MACE-MPA-0 (machine-learned potential) run on intermetallic Ti2CuAl3 (P3m1) finished: formation energy = -0.14 eV/atom